Relaxed structures from a DFT study of interstitial O near the interface of amorphous SiO2 on amorphous InGaZnO4

They can include metastable forms and reference structures, such as a clean host or a free molecule. Learned potentials proposed many of the starting structures, and made any amorphous part.

A periodic cell (Ga20In20O151Si35Zn20, charge +1, net moment 1 μB), relaxed in r2SCAN:
246
Lattice="11 0 0 0 11 0 0 0 26.3236" pbc="T T T"
O 6.888 4.554 0.003
Si 9.329 10.091 0.117
O 4.755 10.297 0.077
O 7.636 9.975 0.185
O 6.733 1.901 0.407
O 9.776 0.56 0.469
O 1.558 7.482 0.512
Zn 8.854 2.162 0.601
O 4.651 3.757 0.576
Zn 0.454 5.793 0.592
Ga 6.293 0.166 0.728
O 2.168 2.512 0.733
O 2.102 10.428 0.814
In 5.408 5.81 0.916
O 9.546 6.035 0.991
O 6.627 7.496 1.164
O 10.011 9.044 1.186
In 8.623 7.584 1.883
Ga 0.938 8.728 1.888
Zn 3.021 3.883 1.971
In 1.91 1.007 2.194
O 9.08 3.235 2.191
O 1.086 4.74 2.202
O 6.075 10.799 2.496
O 4.326 5.415 2.681
Zn 4.642 9.382 2.673
O 2.747 8.459 2.821
Ga 10.723 3.612 2.869
O 0.009 7.474 3.079
O 0.754 10.244 3.148
O 6.037 2.848 3.173
O 3.53 10.941 3.321
O 0.493 2.026 3.361
Zn 7.889 2.473 3.461
O 3.174 2.553 3.452
Zn 3.702 7.003 3.744
O 8.188 8.547 3.676
Ga 5.582 4.519 3.774
Zn 7.432 10.292 3.845
O 7.043 5.636 3.914
Zn 0.844 5.91 3.904
In 5.051 1.217 4.003
Ga 2.279 9.835 4.137
O 8.585 0.824 4.23
O 5.17 8.24 4.248
O 10.401 4.521 4.514
In 10.666 0.6 4.663
In 10.003 8.174 4.766
Zn 6.869 7.415 4.858
O 2.461 6.138 4.955
Ga 2.567 2.21 5.167
O 6.207 10.916 5.281
O 1.768 0.561 5.412
O 4.805 4.58 5.447
In 8.436 4.927 5.352
O 7.32 3.147 5.601
O 2.694 9.017 5.697
O 8.65 6.941 5.843
O 10.554 9.836 5.775
O 4.268 1.887 5.929
Zn 5.067 9.348 5.945
O 0.258 7.004 6.088
In 7.928 1.2 6.347
O 10.112 1.839 6.327
O 1.882 3.558 6.298
Zn 10.873 3.631 6.328
Ga 3.195 4.964 6.28
Ga 1.972 7.517 6.501
Ga 5.673 3.494 6.717
O 6.233 7.954 6.907
In 2.027 10.473 7.25
O 9.456 4.758 7.295
O 3.221 6.43 7.422
Ga 10.037 6.608 7.451
O 8.156 10.492 7.543
O 6.156 1.833 7.62
Zn 10.03 9.795 7.644
O 4.281 10.146 7.572
Ga 4.523 0.969 7.67
O 6.549 4.896 7.715
O 4.01 3.903 7.893
Ga 7.519 8.791 7.928
Zn 5.368 6.607 8.097
O 1.62 8.587 8.151
O 2.761 1.252 8.254
Zn 10.372 1.625 8.341
O 9.223 8.064 8.29
Ga 2.401 3.038 8.432
O 0.338 10.956 8.444
O 8.508 2.229 8.489
Ga 7.964 4.03 8.612
O 0.442 6.119 8.714
O 0.563 3.215 8.775
Ga 6.86 1.463 9.39
In 2.312 6.984 9.405
O 4.377 7.641 9.502
Ga 10.817 4.681 9.637
O 5.064 0.713 9.688
O 6.887 9.028 9.661
In 4.81 9.616 9.746
Zn 4.883 4.131 9.805
O 8.968 4.957 9.914
O 6.654 3.28 10.006
Zn 0.927 9.673 9.986
O 3.156 3.066 10.234
O 6.291 6.06 10.453
O 3.503 5.578 10.59
O 2.859 10.114 10.716
Ga 8.042 6.271 10.811
O 10.334 10.43 10.832
O 7.639 0.674 10.868
In 3.098 1.131 10.873
In 8.407 9.67 10.951
O 1.402 8.032 11.082
O 0.55 5.002 11.312
Ga 4.804 6.734 11.319
O 9.699 2.577 11.477
Zn 2.391 4.273 11.53
O 9.11 7.561 11.484
Ga 10.554 0.959 11.842
O 1.254 1.667 11.935
In 7.672 2.551 11.869
O 4.768 8.48 12.061
In 0.173 6.941 12.35
O 5.698 2.585 12.555
Zn 10.646 3.852 12.619
O 7.687 5.733 12.703
In 2.707 8.987 12.713
O 7.579 9.443 12.875
O 3.579 1.028 12.952
O 7.448 4.479 13.008
O 4.54 5.691 13.129
O 9.895 0.055 13.396
O 2.162 6.902 13.414
O 2.41 4.18 13.468
O 5.926 0.104 13.638
Si 5.033 1.449 13.552
O 10.195 5.532 13.618
Zn 8.513 7.892 13.598
Ga 5.75 9.166 13.554
O 10.409 8.396 13.708
O 1.35 10.213 13.738
Zn 7.9 0.15 13.86
Si 3.064 5.643 13.903
In 1.896 1.959 13.974
O 8.192 2.071 14.048
O 10.847 2.67 14.126
Si 10.821 9.906 14.138
In 5.575 4.114 14.266
O 6.619 7.796 14.509
O 4.051 9.227 14.505
O 4.813 2.317 14.885
Si 9.463 2.548 14.974
Si 9.763 5.469 15.188
O 8.654 6.657 15.43
O 9.092 4.039 15.507
O 3.424 5.608 15.491
O 6.372 5.3 15.63
Si 7.002 6.743 15.687
O 10.357 10.049 15.7
O 2.025 1.988 15.957
O 0.053 5.687 16.115
Si 4.044 9.684 16.081
O 9.722 1.567 16.227
O 5.374 10.584 16.263
O 7.884 10.79 16.426
O 2.733 10.509 16.51
Si 9.494 0.026 16.656
O 4.414 3.758 17.045
Si 3.572 5.122 17.046
Si 2.434 0.996 17.133
O 6.672 7.387 17.127
O 4.231 8.441 17.08
Si 6.497 0.184 17.233
O 6.29 1.785 17.378
O 2.075 4.929 17.638
Si 0.565 5.515 17.634
Si 4.944 2.526 17.938
Si 5.253 7.501 17.91
O 3.752 1.439 17.988
O 4.427 6.118 17.994
O 1.241 0.915 18.219
O 9.886 10.77 18.188
O 0.572 7.005 18.271
O 10.562 4.56 18.477
O 6.459 10.529 18.712
Si 10.891 0.716 19.056
O 10.055 2.084 19.281
O 5.341 3.093 19.407
O 5.704 8.09 19.355
O 2.6 8.122 19.598
Si 1.155 7.394 19.716
Si 10.327 3.593 19.757
Si 5.856 9.623 19.909
O 4.331 9.992 20.333
O 3.12 4.013 20.423
O 0.243 0.043 20.47
O 0.16 8.408 20.487
O 1.345 6.038 20.565
O 0.651 3.527 20.667
Si 4.701 3.858 20.665
O 9.111 4.138 20.703
O 5.259 5.372 20.856
Si 3.326 8.844 20.865
Si 1.774 4.58 21.086
Si 0.595 9.732 21.331
O 6.724 9.794 21.251
O 4.047 7.676 21.747
O 2.168 9.597 21.704
O 4.965 3.019 22.019
Si 5.011 6.416 22.067
Si 8.825 3.975 22.289
O 6.479 6.963 22.425
O 7.543 3.038 22.537
O 1.924 4.706 22.684
O 10.822 9.815 22.724
Si 6.748 10.374 22.785
O 6.069 0.84 22.878
O 8.894 8.043 22.867
Si 6.108 2.439 22.997
O 10.166 3.43 23.008
O 8.537 5.412 23.052
O 8.327 10.61 23.113
Si 7.845 6.888 23.239
O 4.373 5.567 23.323
Si 9.432 9.481 23.425
O 6.076 9.372 23.839
Si 2.924 5.059 23.889
O 5.776 2.899 24.52
Si 10.578 3.434 24.581
O 2.359 6.347 24.712
O 0.746 2.346 24.827
O 2.974 3.7 24.792
O 7.563 6.929 24.848
O 9.71 9.437 25.008
O 3.002 0.924 25.139
O 2.84 9.087 25.075
O 10.912 4.923 25.184
O 9.139 3.164 25.326
Si 2.255 2.372 25.434
In 8.712 5.266 25.624
In 6.178 8.464 25.639
Si 2.754 7.572 25.697
Si 3.157 10.473 25.9
Si 5.955 3.218 26.094
O 4.308 7.278 26.176

A periodic cell (Ga20In20O151Si35Zn20, charge +2), relaxed in r2SCAN:
246
Lattice="11 0 0 0 11 0 0 0 26.3236" pbc="T T T"
O 6.89 4.551 0.006
Si 9.321 10.094 0.117
O 4.734 10.283 0.116
O 7.63 9.974 0.184
O 6.729 1.9 0.413
O 9.762 0.559 0.507
O 1.557 7.475 0.513
Zn 8.843 2.166 0.605
O 4.651 3.758 0.583
Zn 0.452 5.793 0.579
Ga 6.286 0.164 0.724
O 2.166 2.505 0.735
O 2.073 10.407 0.816
In 5.407 5.81 0.908
O 9.541 6.027 0.992
O 6.615 7.504 1.17
O 10.007 9.043 1.181
In 8.613 7.584 1.87
Ga 0.943 8.741 1.866
Zn 3.029 3.878 1.959
In 1.904 1.004 2.189
O 9.083 3.229 2.201
O 1.09 4.739 2.195
O 6.078 10.808 2.499
Zn 4.641 9.387 2.641
O 4.329 5.421 2.682
O 2.759 8.461 2.817
Ga 10.731 3.616 2.867
O 0.024 7.484 3.074
O 6.042 2.857 3.182
O 0.754 10.244 3.155
O 3.527 10.944 3.314
O 0.497 2.03 3.367
Zn 7.888 2.478 3.471
O 3.18 2.557 3.454
Zn 3.711 7.007 3.737
O 8.193 8.555 3.671
Ga 5.582 4.529 3.773
Zn 7.434 10.296 3.838
O 7.044 5.645 3.918
Zn 0.861 5.917 3.875
In 5.046 1.223 3.991
Ga 2.286 9.828 4.128
O 8.585 0.829 4.24
O 5.176 8.252 4.245
O 10.408 4.53 4.512
In 10.673 0.599 4.66
In 10.014 8.178 4.754
Zn 6.877 7.426 4.852
O 2.462 6.15 4.955
Ga 2.57 2.214 5.165
In 8.443 4.936 5.345
O 6.213 10.922 5.278
O 1.769 0.568 5.419
O 4.807 4.589 5.449
O 7.329 3.156 5.608
O 2.695 9.023 5.698
O 8.653 6.952 5.837
O 10.549 9.842 5.776
O 4.273 1.889 5.93
Zn 5.069 9.352 5.935
O 0.257 7.02 6.098
In 7.928 1.204 6.349
O 10.119 1.843 6.33
O 1.885 3.559 6.302
Zn 10.879 3.642 6.314
Ga 3.194 4.967 6.276
Ga 1.976 7.518 6.492
Ga 5.673 3.499 6.715
O 6.238 7.96 6.898
In 2.036 10.479 7.246
O 9.459 4.767 7.294
O 3.222 6.437 7.419
Ga 10.039 6.617 7.456
O 6.16 1.84 7.622
Zn 10.024 9.803 7.635
O 4.294 10.146 7.565
O 8.15 10.505 7.558
Ga 4.532 0.969 7.665
O 6.545 4.903 7.723
O 4.011 3.91 7.895
Ga 7.52 8.795 7.929
Zn 5.358 6.607 8.07
O 1.63 8.604 8.167
O 2.77 1.248 8.264
Zn 10.378 1.64 8.334
O 9.227 8.076 8.29
Ga 2.409 3.039 8.432
O 0.331 10.963 8.45
O 8.517 2.234 8.488
Ga 7.969 4.036 8.603
O 0.445 6.126 8.72
O 0.572 3.215 8.783
Ga 6.87 1.46 9.385
In 2.322 6.981 9.402
O 4.395 7.627 9.5
Ga 10.819 4.684 9.634
O 5.083 0.702 9.691
O 6.893 9.026 9.664
In 4.816 9.605 9.748
Zn 4.891 4.135 9.804
O 8.97 4.95 9.915
O 6.664 3.276 10.004
Zn 0.938 9.655 9.968
O 3.168 3.064 10.236
O 6.284 6.036 10.491
O 3.492 5.58 10.595
O 2.861 10.109 10.708
Ga 8.04 6.24 10.839
O 10.357 10.418 10.832
O 7.673 0.678 10.865
In 3.111 1.126 10.868
In 8.42 9.657 10.947
O 1.399 8.029 11.079
O 0.535 4.994 11.321
Ga 4.796 6.722 11.344
O 9.714 2.57 11.489
Zn 2.384 4.267 11.524
O 9.101 7.556 11.482
Ga 10.575 0.95 11.847
O 1.268 1.666 11.937
In 7.677 2.562 11.864
O 4.768 8.479 12.059
In 0.175 6.938 12.355
O 5.697 2.578 12.531
Zn 10.634 3.857 12.631
O 7.708 5.71 12.705
In 2.708 8.984 12.716
O 7.583 9.443 12.875
O 3.59 1.018 12.952
O 7.503 4.441 13.051
O 4.536 5.687 13.128
O 9.883 0.037 13.38
O 2.16 6.897 13.407
Si 5.041 1.45 13.547
O 2.402 4.178 13.462
O 5.941 0.106 13.631
O 10.192 5.521 13.625
Zn 8.489 7.853 13.575
Ga 5.746 9.163 13.558
O 10.384 8.379 13.704
O 1.333 10.192 13.724
Zn 7.907 0.142 13.86
Si 3.06 5.638 13.907
In 1.914 1.982 13.97
O 8.191 2.06 14.048
O 10.84 2.661 14.119
Si 10.807 9.885 14.136
In 5.601 4.127 14.254
O 6.63 7.779 14.485
O 4.054 9.227 14.503
O 4.825 2.333 14.869
Si 9.461 2.542 14.982
Si 9.761 5.464 15.205
O 8.654 6.651 15.444
O 9.093 4.03 15.517
O 3.42 5.604 15.489
O 6.367 5.306 15.639
Si 7.004 6.746 15.693
O 10.341 10.038 15.693
O 2.043 2.015 15.95
O 0.058 5.68 16.118
Si 4.039 9.692 16.083
O 9.729 1.554 16.221
O 5.373 10.588 16.255
O 7.878 10.793 16.422
O 2.728 10.529 16.486
Si 9.489 0.015 16.66
O 4.417 3.759 17.043
Si 3.571 5.12 17.048
Si 2.433 1.008 17.129
O 6.656 7.416 17.112
O 4.213 8.454 17.087
Si 6.492 0.186 17.236
O 6.286 1.786 17.376
O 2.076 4.925 17.639
Si 0.567 5.512 17.642
Si 4.944 2.531 17.944
Si 5.242 7.512 17.91
O 3.748 1.444 17.987
O 4.427 6.123 17.986
O 1.223 0.932 18.191
O 9.885 10.764 18.189
O 0.573 7.002 18.274
O 10.56 4.556 18.477
O 6.451 10.529 18.712
Si 10.887 0.72 19.052
O 10.045 2.083 19.28
O 5.338 3.096 19.411
O 5.699 8.092 19.355
O 2.598 8.113 19.608
Si 1.149 7.392 19.724
Si 10.322 3.591 19.76
Si 5.848 9.625 19.912
O 4.323 9.991 20.334
O 3.115 4.024 20.416
O 0.264 0.048 20.457
O 0.154 8.413 20.487
O 1.327 6.036 20.575
O 0.648 3.52 20.667
Si 4.694 3.864 20.667
O 9.108 4.14 20.707
O 5.258 5.376 20.859
Si 3.322 8.841 20.873
Si 1.768 4.578 21.087
Si 0.595 9.737 21.328
O 6.716 9.794 21.255
O 2.164 9.592 21.713
O 4.048 7.678 21.758
O 4.952 3.026 22.024
Si 5.01 6.417 22.073
Si 8.819 3.976 22.291
O 6.478 6.964 22.436
O 7.532 3.047 22.541
O 1.923 4.693 22.686
O 10.809 9.836 22.713
Si 6.734 10.379 22.786
O 6.056 0.846 22.873
O 8.895 8.049 22.877
Si 6.098 2.443 22.995
O 10.156 3.421 23.011
O 8.541 5.412 23.067
O 8.311 10.614 23.122
Si 7.847 6.891 23.243
O 4.372 5.565 23.329
Si 9.427 9.494 23.421
O 6.054 9.386 23.847
Si 2.925 5.046 23.887
O 5.769 2.895 24.524
Si 10.575 3.423 24.579
O 2.353 6.328 24.72
O 0.742 2.336 24.831
O 2.975 3.688 24.794
O 7.565 6.934 24.856
O 9.717 9.464 25.006
O 2.835 9.076 25.076
O 2.995 0.909 25.152
O 10.904 4.915 25.183
O 9.14 3.155 25.335
Si 2.253 2.362 25.433
In 8.71 5.264 25.612
In 6.17 8.459 25.631
Si 2.751 7.559 25.693
Si 3.142 10.457 25.907
Si 5.952 3.217 26.093
O 4.307 7.271 26.172

A periodic cell (Ga20In20O151Si35Zn20, charge +2), relaxed in r2SCAN:
246
Lattice="11 0 0 0 11 0 0 0 26.3236" pbc="T T T"
O 6.887 4.556 0.005
Si 9.32 10.095 0.114
O 4.737 10.287 0.107
O 7.629 9.977 0.175
O 6.729 1.904 0.422
O 9.761 0.56 0.504
O 1.555 7.481 0.515
Zn 8.838 2.163 0.607
O 4.652 3.763 0.594
Zn 0.454 5.796 0.568
Ga 6.287 0.165 0.722
O 2.173 2.499 0.734
O 2.08 10.406 0.817
In 5.408 5.816 0.915
O 9.542 6.028 0.988
O 6.612 7.512 1.173
O 10.004 9.047 1.182
In 8.613 7.583 1.867
Ga 0.944 8.742 1.867
Zn 3.031 3.875 1.958
In 1.92 1.002 2.19
O 9.078 3.228 2.199
O 1.097 4.738 2.176
O 6.081 10.8 2.495
Zn 4.65 9.377 2.643
O 4.326 5.421 2.686
Ga 10.736 3.612 2.844
O 2.769 8.457 2.818
O 0.026 7.487 3.073
O 6.04 2.852 3.178
O 0.763 10.239 3.157
O 0.496 2.023 3.344
O 3.538 10.935 3.319
O 3.182 2.547 3.454
Zn 7.889 2.478 3.476
Zn 3.71 7.001 3.744
O 8.193 8.552 3.669
Ga 5.578 4.522 3.773
Zn 7.441 10.293 3.83
O 7.039 5.643 3.909
Zn 0.866 5.915 3.857
In 5.054 1.217 3.996
Ga 2.294 9.823 4.131
O 8.591 0.824 4.233
O 5.183 8.24 4.251
O 10.416 4.535 4.477
In 10.683 0.595 4.644
In 10.015 8.179 4.756
Zn 6.883 7.422 4.858
O 2.454 6.147 4.956
Ga 2.583 2.206 5.17
In 8.45 4.928 5.318
O 6.221 10.911 5.272
O 1.777 0.559 5.421
O 4.805 4.578 5.448
O 7.336 3.144 5.596
O 2.688 9.017 5.702
O 8.644 6.948 5.821
O 10.519 9.853 5.777
O 4.281 1.88 5.939
Zn 5.079 9.349 5.939
O 0.25 7.032 6.1
In 7.947 1.193 6.342
O 10.149 1.839 6.31
O 1.895 3.557 6.285
Zn 10.902 3.642 6.268
Ga 3.192 4.96 6.276
Ga 1.973 7.51 6.492
Ga 5.668 3.482 6.716
O 6.25 7.949 6.892
O 9.491 4.75 7.226
In 2.047 10.477 7.254
O 3.234 6.439 7.407
Ga 10.046 6.598 7.464
O 6.173 1.816 7.605
Zn 10.013 9.817 7.641
O 4.294 10.127 7.565
O 8.126 10.503 7.587
Ga 4.546 0.948 7.683
O 6.554 4.888 7.702
O 4.024 3.919 7.909
Ga 7.53 8.771 7.942
Zn 5.343 6.582 8.034
O 1.643 8.602 8.179
O 2.787 1.244 8.283
Zn 10.422 1.653 8.31
O 9.249 8.076 8.277
O 8.547 2.204 8.438
Ga 2.45 3.041 8.476
O 0.337 10.954 8.466
Ga 7.98 3.999 8.552
O 0.478 6.11 8.695
O 0.61 3.207 8.798
Ga 6.913 1.402 9.344
In 2.338 6.973 9.406
O 4.43 7.58 9.503
Ga 10.834 4.681 9.614
O 5.106 0.662 9.685
O 6.896 8.969 9.677
O 8.99 4.998 9.758
In 4.822 9.566 9.77
Zn 4.952 4.14 9.871
O 6.705 3.209 9.964
Zn 0.934 9.622 9.961
O 3.212 3.066 10.273
O 3.42 5.599 10.643
O 6.222 5.861 10.621
O 2.866 10.087 10.719
O 7.69 0.611 10.834
In 3.126 1.109 10.876
Ga 7.989 6.005 10.943
O 10.345 10.321 10.853
In 8.403 9.565 10.985
O 1.371 8.008 11.079
O 0.466 4.964 11.335
O 9.713 2.49 11.436
Ga 4.771 6.685 11.394
Zn 2.328 4.255 11.53
O 8.959 7.379 11.614
Ga 10.584 0.888 11.83
In 7.668 2.476 11.848
O 1.269 1.61 11.911
O 4.767 8.47 12.059
O 8.15 4.587 12.296
In 0.162 6.919 12.38
O 5.744 2.664 12.568
Zn 10.405 3.896 12.603
In 2.697 8.962 12.721
O 7.576 9.447 12.919
O 3.598 1.12 12.958
O 4.509 5.702 13.165
O 7.422 5.189 13.304
O 9.877 0.041 13.385
O 2.141 6.9 13.423
O 2.38 4.186 13.468
O 5.929 0.146 13.606
Si 5.056 1.516 13.56
Zn 8.456 7.802 13.598
Ga 5.743 9.167 13.56
O 10.223 5.543 13.686
O 10.348 8.381 13.684
O 1.32 10.164 13.718
Zn 7.895 0.149 13.898
In 1.881 2.049 13.937
Si 3.035 5.636 13.933
O 8.181 2.084 14.037
O 10.806 2.696 14.07
Si 10.793 9.875 14.131
In 5.689 4.184 14.245
O 6.602 7.738 14.475
O 4.057 9.241 14.498
O 4.88 2.395 14.888
Si 9.453 2.553 14.97
Si 9.742 5.474 15.242
O 9.072 4.032 15.525
O 3.368 5.619 15.517
O 8.633 6.66 15.496
Si 6.979 6.757 15.731
O 10.327 10.027 15.69
O 6.309 5.328 15.75
O 2.047 2.045 15.922
Si 4.028 9.716 16.076
O 9.745 1.555 16.195
O 0.032 5.686 16.163
O 5.369 10.604 16.245
O 7.871 10.819 16.411
O 2.715 10.558 16.456
Si 9.487 0.021 16.648
Si 2.422 1.034 17.104
O 4.39 3.775 17.081
Si 3.55 5.137 17.07
O 6.629 7.488 17.119
O 4.181 8.492 17.101
Si 6.483 0.201 17.234
O 6.275 1.799 17.387
O 2.061 4.936 17.68
Si 0.553 5.526 17.678
Si 5.212 7.546 17.919
O 3.735 1.45 17.975
Si 4.93 2.541 17.955
O 4.405 6.155 17.994
O 1.203 0.961 18.157
O 9.875 10.779 18.181
O 0.565 7.019 18.302
O 10.541 4.573 18.511
O 6.44 10.534 18.706
Si 10.884 0.733 19.04
O 10.039 2.09 19.289
O 5.327 3.083 19.432
O 5.67 8.111 19.37
O 2.595 8.133 19.63
Si 1.149 7.404 19.748
Si 10.307 3.596 19.78
Si 5.839 9.643 19.918
O 0.286 0.053 20.434
O 3.101 4.013 20.425
O 4.319 10.015 20.359
O 0.152 8.419 20.515
O 1.335 6.045 20.592
O 0.631 3.53 20.69
Si 4.68 3.864 20.678
O 9.086 4.136 20.722
O 5.236 5.38 20.864
Si 3.321 8.86 20.895
Si 1.761 4.581 21.099
Si 0.596 9.755 21.333
O 6.718 9.809 21.255
O 2.16 9.608 21.737
O 4.049 7.694 21.775
O 4.938 3.036 22.041
Si 5.005 6.425 22.078
Si 8.807 3.976 22.306
O 6.481 6.96 22.43
O 7.518 3.053 22.564
O 1.923 4.694 22.697
O 10.792 9.876 22.706
Si 6.722 10.384 22.79
O 6.041 0.849 22.877
O 8.894 8.057 22.877
Si 6.083 2.445 23.008
O 10.146 3.416 23.018
O 8.541 5.417 23.081
O 8.295 10.62 23.141
Si 7.846 6.899 23.244
O 4.372 5.576 23.34
Si 9.42 9.505 23.422
O 6.038 9.382 23.84
Si 2.926 5.048 23.895
O 5.755 2.889 24.539
Si 10.574 3.423 24.582
O 2.349 6.327 24.731
O 0.743 2.34 24.833
O 2.979 3.689 24.8
O 7.562 6.945 24.857
O 9.723 9.465 25.005
O 2.993 0.908 25.146
O 2.835 9.076 25.074
O 10.902 4.919 25.177
O 9.141 3.158 25.344
Si 2.255 2.361 25.433
In 8.707 5.268 25.607
In 6.165 8.464 25.629
Si 2.751 7.562 25.696
Si 3.143 10.457 25.903
Si 5.95 3.22 26.103
O 4.305 7.275 26.178

A periodic cell (Ga20In20O151Si35Zn20, charge +2), relaxed in r2SCAN:
246
Lattice="11 0 0 0 11 0 0 0 26.3236" pbc="T T T"
O 6.902 4.542 0.043
Si 9.33 10.096 0.097
O 4.735 10.274 0.118
O 7.638 9.974 0.167
O 6.727 1.892 0.433
O 9.767 0.558 0.507
O 1.56 7.47 0.526
Zn 8.837 2.158 0.616
O 4.652 3.76 0.588
Zn 0.458 5.789 0.572
Ga 6.287 0.151 0.726
O 2.167 2.5 0.736
O 2.072 10.403 0.821
In 5.417 5.809 0.928
O 9.55 6.021 1.004
O 6.633 7.499 1.169
O 10.014 9.039 1.157
In 8.629 7.587 1.877
Ga 0.933 8.751 1.866
Zn 3.02 3.879 1.957
In 1.886 1.007 2.192
O 9.061 3.227 2.208
O 1.074 4.737 2.193
O 6.062 10.8 2.501
O 4.308 5.426 2.684
Zn 4.615 9.394 2.651
O 2.736 8.471 2.83
Ga 10.707 3.626 2.874
O 10.987 7.505 3.084
O 0.735 10.26 3.15
O 6.013 2.864 3.184
O 3.508 10.943 3.329
O 0.475 2.039 3.366
O 3.156 2.555 3.447
Zn 7.861 2.502 3.488
Zn 3.677 7.006 3.737
O 8.171 8.574 3.665
Ga 5.555 4.535 3.785
O 7.017 5.653 3.917
Zn 0.829 5.926 3.853
Zn 7.409 10.307 3.856
In 5.027 1.225 3.994
Ga 2.253 9.84 4.144
O 8.556 0.844 4.256
O 5.151 8.245 4.26
O 10.377 4.548 4.513
In 10.649 0.616 4.661
In 9.972 8.188 4.774
O 2.414 6.168 4.941
Zn 6.843 7.434 4.861
Ga 2.55 2.225 5.161
O 6.176 10.913 5.284
O 1.746 0.577 5.417
In 8.414 4.964 5.366
O 4.773 4.609 5.454
O 7.301 3.177 5.598
O 2.645 9.021 5.714
O 8.572 6.991 5.833
O 10.555 9.854 5.771
O 4.252 1.901 5.919
Zn 5.028 9.334 5.955
O 0.171 7.024 6.129
O 10.103 1.876 6.33
O 1.874 3.569 6.297
Zn 10.87 3.682 6.328
Ga 3.162 5 6.279
In 7.903 1.246 6.361
Ga 1.889 7.526 6.49
Ga 5.645 3.537 6.735
O 6.217 7.962 6.93
O 9.443 4.803 7.292
In 2.002 10.5 7.254
O 2.997 6.4 7.447
Ga 10.015 6.639 7.545
O 8.158 10.537 7.521
Ga 4.505 0.992 7.647
O 6.137 1.854 7.619
Zn 10.024 9.837 7.63
O 4.251 10.167 7.553
O 6.591 4.938 7.676
O 4.016 3.927 7.898
Ga 7.508 8.85 7.891
O 2.745 1.276 8.243
O 1.557 8.644 8.196
Zn 10.351 1.68 8.336
Zn 5.658 6.612 8.345
O 9.204 8.138 8.291
Ga 2.387 3.069 8.411
O 0.301 0.014 8.467
O 8.495 2.246 8.473
Ga 7.972 4.057 8.592
O 0.547 3.262 8.744
O 0.361 6.166 8.819
Ga 6.815 1.484 9.41
In 2.289 6.973 9.397
O 4.359 7.626 9.458
O 6.819 9.094 9.603
O 5.036 0.718 9.686
Ga 10.778 4.671 9.684
In 4.729 9.617 9.719
Zn 4.836 4.127 9.836
O 6.627 3.313 9.933
O 8.943 4.913 9.935
Zn 0.885 9.629 9.952
O 3.115 3.088 10.221
O 6.274 6.121 10.451
O 3.467 5.598 10.618
O 2.79 10.131 10.681
In 3.08 1.142 10.848
O 10.283 10.34 10.821
O 7.65 0.721 10.883
In 8.329 9.647 10.888
O 1.373 8.018 11.098
Ga 7.934 5.88 11.203
Ga 4.769 6.766 11.317
O 9.766 2.542 11.41
O 0.522 4.957 11.36
Zn 2.374 4.273 11.55
O 9.006 7.33 11.601
Ga 10.555 0.906 11.805
In 7.75 2.713 11.808
O 1.253 1.587 11.901
O 4.689 8.571 11.964
O 5.722 2.67 12.355
In 0.207 6.861 12.382
Zn 10.532 3.86 12.649
O 7.665 4.699 12.602
In 2.633 8.982 12.703
O 7.492 9.437 12.842
O 3.611 1.188 12.933
O 4.604 5.758 13.113
O 9.864 0.015 13.363
O 2.215 6.881 13.417
Zn 8.631 7.966 13.418
Ga 5.628 9.39 13.397
O 5.931 0.253 13.546
Si 5.078 1.636 13.459
O 2.466 4.184 13.469
Zn 7.892 0.212 13.726
O 10.218 5.534 13.718
O 10.476 8.39 13.671
O 1.339 10.269 13.737
In 1.896 1.98 13.931
In 6.021 4.33 13.923
Si 3.137 5.627 13.93
O 8.217 2.108 13.998
O 10.865 2.611 14.085
Si 10.825 9.907 14.133
O 3.968 9.401 14.438
O 7.23 7.438 14.646
O 5.915 7.905 14.561
O 5.068 2.628 14.718
Si 9.492 2.482 14.961
Si 9.97 5.341 15.313
O 3.477 5.608 15.514
O 9.214 3.944 15.574
O 6.595 5.116 15.69
O 10.34 9.972 15.683
O 2.244 1.966 15.894
Si 7.37 6.436 16.028
O 8.982 6.457 15.967
O 0.367 5.422 16.085
Si 4.07 9.715 16.052
O 9.748 1.468 16.177
O 5.378 10.662 16.201
O 7.891 10.718 16.469
O 2.761 10.471 16.607
Si 9.498 10.948 16.658
Si 3.667 5.075 17.043
O 4.371 8.44 16.988
Si 2.506 0.999 17.139
O 4.546 3.741 17.054
Si 6.505 0.171 17.23
O 6.774 7.27 17.239
O 6.357 1.772 17.401
O 2.227 4.81 17.737
Si 0.721 5.386 17.66
Si 5.298 7.489 17.906
O 3.809 1.446 18.011
Si 5.023 2.518 17.971
O 4.478 6.114 17.983
O 1.241 1.024 18.139
O 0.665 6.908 18.22
O 9.952 10.729 18.175
O 10.652 4.485 18.484
O 6.404 10.508 18.7
Si 10.939 0.709 19.024
O 10.062 2.039 19.31
O 5.389 3.071 19.449
O 5.691 8.09 19.359
O 2.628 8.07 19.589
Si 1.179 7.343 19.683
Si 10.363 3.548 19.778
Si 5.827 9.62 19.919
O 0.376 0.009 20.397
O 3.144 3.998 20.446
O 0.166 8.374 20.413
O 4.303 9.97 20.357
O 1.339 6 20.563
O 0.678 3.478 20.703
Si 4.721 3.838 20.692
O 9.14 4.118 20.703
O 5.293 5.346 20.88
Si 3.326 8.791 20.874
Si 1.79 4.553 21.101
Si 0.607 9.685 21.279
O 6.703 9.801 21.254
O 2.153 9.498 21.726
O 4.06 7.637 21.757
O 4.96 3.006 22.054
Si 5.03 6.39 22.087
Si 8.832 3.958 22.285
O 6.49 6.957 22.444
O 7.545 3.026 22.533
O 10.782 9.826 22.637
O 1.937 4.701 22.698
Si 6.726 10.366 22.793
O 6.057 0.833 22.91
O 8.905 8.031 22.882
Si 6.115 2.431 23.016
O 10.162 3.403 23.018
O 8.548 5.394 23.056
O 8.304 10.598 23.119
Si 7.861 6.872 23.246
O 4.392 5.549 23.35
Si 9.43 9.487 23.4
O 6.049 9.363 23.846
Si 2.941 5.035 23.901
O 5.801 2.902 24.541
Si 10.577 3.412 24.584
O 2.368 6.31 24.744
O 0.745 2.327 24.836
O 2.986 3.67 24.796
O 7.579 6.915 24.859
O 9.747 9.488 24.982
O 2.835 9.065 25.085
O 2.996 0.898 25.155
O 10.903 4.907 25.183
O 9.143 3.146 25.346
Si 2.256 2.35 25.436
In 8.713 5.252 25.629
In 6.179 8.445 25.633
Si 2.758 7.551 25.709
Si 3.143 10.447 25.913
Si 5.96 3.214 26.114
O 4.314 7.271 26.192
